Simulation summary

Within PET-OMat-S (machine-learned potential), the (001) surface plane of aurostibite (AuSb2) (13.3 Å film) is found to have a surface energy σ of 0.3 J m⁻².
The (010) surface plane of CsK4 [C2/m] (7.4 Å film) was studied in PET-MAD-S 1.6 (machine-learned potential), where its surface energy σ equals 0.1 J m⁻².
Within revPBE, the (110) surface of KNaLi2Te2 [Pmma] (9.3 Å film) (remark: doubtful: it includes the strain energy of another functional's geometry) is found to have a surface energy σ of 0.3 J m⁻².
The (100) surface plane of MnNaP [P4/nmm] (5.6 Å film) was studied in LDA (remark: doubtful: it includes the strain energy of another functional's geometry), where its surface energy σ equals 1.4 J m⁻².
Within EAM (force field), the (100) surface plane of Co4NiPt2 [C2/m] (12.7 Å film) is found to have a surface energy σ of 2.4 J m⁻².
The (11-20) surface of HfNb2 [P-3m1] (4.7 Å film) was studied in PET-OMAD-S (machine-learned potential), where its surface energy σ equals 1.9 J m⁻².
The (100) surface plane of In2STe [Pmn21] (4.3 Å film) was studied in GGA-PBE, where its surface energy σ equals 0.2 J m⁻².
Within SevenNet-l3i5 (machine-learned potential), the (110) surface plane of Pb2S3Sn [I4/mmm] (11.9 Å film) is found to have a surface energy σ of 0.1 J m⁻².